Computed values

DFT-HSE06 run on ordered Hf0.5Zr0.5O2 (space group Pc, No. 7), defect pair of a H interstitial defect and a vacant O site, on the O site with 1 Hf + 2 Zr neighbours at a mean 2.11 Å, net spin 0 μB at charge +1 and 1 μB at charge 0 (remark: one charge is never the lowest (negative U); from an extrapolated curve; such barriers missed their lab check, and real ones can be far lower) finished: classical barrier for electron capture at charge state +1 (configuration-coordinate diagram) = 0.01 eV, Marcus electron-capture barrier, q = +1 = 0.02 eV
HISS run on alpha-aluminum oxide (space group R-3c, No. 167), Ta interstitial defect, net spin 2 μB at charge -1 and 1 μB at charge -2, in a metastable form at charge -2 (remark: one charge is never the lowest (negative U); the spin is unsure; such barriers missed their lab check, and real ones can be far lower) finished: classical barrier for electron capture at charge state -1 (configuration-coordinate diagram) = 0.04 eV, Marcus electron-capture barrier, q = -1 = 0.04 eV